InGaZnO4 in the amorphous phase, O atom (bonded to 1 In and 2 Ga at 1.84 to 2.24 Å), defect-free, melt-quenched sample 3 / r2SCAN (remark: such values missed their lab check; a learned potential made the glass) / C_Q(¹⁷O) 4.11 MHz / quadrupolar asymmetry 0.44